First-principles data

Formula	Space group	Case	Method	Remark	Result
NbGaAl2	I-4m2	(101) surface	r2SCAN meta-GGA	-	surface energy 1.93 J/m²
rhombohedral HgSn$_3$Se$_7$	R-3, rhombohedral	-	r2SCAN+rVV10	-	shear modulus 18 GPa; Young's modulus 47 GPa
trigonal Cs$_2$TeO$_3$	P321, trigonal	-	HSE06 hybrid DFT	-	calculated band gap 4.71 eV
tetragonal Pt$_4$Be	I4/m, tetragonal	-	r2SCAN meta-GGA	-	volume 13.9 Å³ per atom
tetragonal SiC$_3$	I-42d, tetragonal	-	r2SCAN+rVV10	-	volume 7.9 Å³ per atom
monoclinic KNi$_2$O$_4$	P2$_1$/m, monoclinic	-	r2SCAN+U	-	density 4.19 g/cm³
monoclinic Hg$_2$Al$_4$GeSiAs$_8$	Pm, monoclinic	-	r2SCAN+rVV10	-	static permittivity that screens a point charge 13.6
W2MoS6	Cmcm	-	r2SCAN+D4	-	volume 18.2 Å³ per atom
orthorhombic BaAc$_3$Cu$_2$N$_4$	Amm2, orthorhombic	compare: mixture	DFT (PBEsol)	-	band gap in PBEsol 0.00 eV
TiVGe	P4/nmm	-	HSE06 hybrid DFT	-	calculated band gap 0.00 eV
tetragonal Ta$_3$Ru$_4$Cu$_2$	I4/mmm, tetragonal	-	r2SCAN meta-GGA	-	formation energy -0.26 eV per atom
HfTiGa4	I-4m2	(116) surface	r2SCAN meta-GGA	-	surface energy 1.29 J/m²
tetragonal MgNiN	P4$_2$/mmc, tetragonal	-	r2SCAN meta-GGA	-	largest atomic moment 0.77 μB; magnetisation 0.32 T; size of the spin polarisation at Fermi level 83 %; lead of parallel spins over the best other order 26 meV per magnetic atom
monoclinic BaAs$_2$	P2$_1$/c, monoclinic	-	r2SCAN+rVV10	-	density 5.32 g/cm³; energy above competing phases 1 meV/atom; cohesive energy 3.77 eV/atom
cubic La$_3$SbTe$_3$ (211)	P2$_1$3, cubic	-	r2SCAN+rVV10	may be polar	surface energy 0.90 J/m²
LiCaLaTeO6	Pc	-	HSE06 hybrid DFT	-	calculated least direct gap 5.81 eV
trigonal GdCu$_{18}$In$_9$Ga$_8$O$_{36}$	P-3m1, trigonal	-	r2SCANh	-	density 6.42 g/cm³; energy above competing phases 64 meV/atom
NiZnSb	P4/nmm	-	r2SCAN meta-GGA	-	volume 16.6 Å³ per atom
Re3Pt9B4	P-62m	-	r2SCAN meta-GGA	-	shear modulus 43 GPa; Young's modulus 122 GPa
trigonal MgPt$_2$	P-3m1, trigonal	-	r2SCAN+rVV10	-	magnetic moment 0.00 μB per atom
monoclinic ZnV$_2$Si$_{21}$O$_{48}$	C2, monoclinic	-	HSE06 hybrid DFT	-	calculated band gap 3.94 eV
monoclinic CsK$_5$Mg$_6$F$_{18}$	C2/m, monoclinic	-	r2SCAN+rVV10	-	magnetic moment 0.00 μB per atom
trigonal Ga$_4$Al$_2$SbAs$_5$	P3m1, trigonal	-	r2SCAN+rVV10	-	calculated band gap 0.19 eV
Cs2KLaH6	Fm-3m	-	HSE06 hybrid DFT	-	volume 25.0 Å³ per atom
rhombohedral Zr$_7$SiAs$_6$	R-3, rhombohedral	-	r2SCAN meta-GGA	-	formation energy -1.22 eV per atom
Ba3Ge4Se	I4/mcm	-	HSE06 hybrid DFT	-	calculated band gap 0.90 eV
monoclinic CaAlSiN$_3$ (010)	Cc, monoclinic	-	r2SCAN meta-GGA	-	ionization energy 4.75 eV
Zr5AgIn2	I4/mcm	-	r2SCAN meta-GGA	-	density 7.42 g/cm³; energy above competing phases 52 meV/atom; cohesive energy 4.76 eV/atom; states at Fermi level 0.64 per eV per atom
tetragonal KCoGa$_6$ (101)	P4/mmm, tetragonal	-	r2SCAN+rVV10	-	surface energy 0.91 J/m²
tetragonal HgZn$_3$S$_4$	I-42m, tetragonal	-	HSE06 hybrid DFT	-	calculated band gap 2.43 eV
hexagonal CaPd$_5$	P6/mmm, hexagonal	-	r2SCAN with the RPA's correction	-	mean energy of a set of vacancies with the RPA's correction 1.55 eV
orthorhombic WMoB	Fmmm, orthorhombic	-	r2SCAN meta-GGA	-	formation energy -0.30 eV per atom